Simulation summary

[r²SCAN] La2CoSn4 [Amm2]: bulk modulus = 59 GPa
[r²SCAN] Hf4C2N [C2/m], (201) surface: surface energy γ = 2.31 J m-2
[r2SCAN+U] V3MoO6 [R3]: calculated VBM–CBM gap = 0.82 eV
[first-order quasi-harmonic phonons in HSE06 (with r2SCAN's k-mesh correction)] B2AsP [P-4m2]: fraction of the positive contribution to thermal expansion canceled by modes with negative Grüneisen parameters at 300 K (HSE06) = 0.00 %
[strained cells' stresses (r2SCAN+D4)] α-GeSe: P-wave modulus M as provided to AMSET = 52 GPa
[r²SCAN] Y8TiN6 [R-3]: maximum local moment m_max = 0.27 μB, magnetic polarization J = 0.00 T, unsigned degree of spin polarisation at EF = 0.00 %, lowest energy among non-FM spin configurations, referenced to FM = -4 meV per magnetic atom
[HSE06] TiSn4O10 [P-1]: formation energy from the elements = -1.97 eV atom⁻¹
[r2SCAN+U] 1T-MnO2 [P-3m1]: formation energy from the elements = -1.78 eV atom⁻¹ [experiment: MnO2 (pyrolusite, P42/mnm): formation enthalpy -520.3 kJ/mol (298 K)]